Pd₂In₃ (space group P3̄m1, #164) (-2.4% biaxial strain parallel to (0001)) was studied in optB86b-vdW, where its volume equals 19.6 Å³ per atom.

B11 TiAu was studied in r2SCAN+SOC, where its density of states within about 0.2 eV of the Fermi level equals 0.499 states/eV per atom.

ordered In₀.₂₅Ga₀.₇₅As (space group R3m, #160) was studied in PBEsol (remark: without LO-TO splitting), where its highest zone-center phonon frequency equals 263 cm⁻¹.

Within PBEsol, YZnAs (space group P6̄m2, #187) (remark: without LO-TO splitting) is found to have a highest zone-center phonon frequency of 250 cm⁻¹.

Within r²SCAN, AuGeBi (space group P3m1, #156) is found to have a volume of 23.8 Å³ per atom.

MgZnGeO4 (space group Imma) was studied in r²SCAN, where its mean electron effective mass equals 0.29 electron masses.

Sr₃As₂ (tristrontium diarsenide) (space group P3̄m1, #164) was studied in HSE06 (remark: doubtful: it relaxed to a cell whose proportions differ from the given one's by over 8%), where its theoretical smallest direct gap equals 1.729 eV and its hole mass (harmonic mean over directions) equals 0.474 m_e.

AgIn₄AlTe₈ (space group P4̄2m, #111) was studied in r²SCAN, where its volume equals 35.3 Å³ per atom.

Within PET-OMat-S (machine-learned potential), Ta₃Mn₃Ir₃Al₂Tl (space group Imm2, #44) is found to have a lowest optical phonon at the zone centre (negative if imaginary) of 88.82 cm⁻¹.

PbGeSTe (space group Cm) was studied in r²SCAN, where its theoretical band gap equals 0.78 eV.

ZnSnBi₂ (space group I4̄2d, #122) (uniaxial strain ∥ [001]: -1.5%) was studied in PBEsol, where its volume equals 34.0 Å³ per atom.

Within r²SCAN, WAl (space group Cmcm, #63) is found to have a lowest optical phonon at the zone centre (negative if imaginary) of -50.00 cm⁻¹.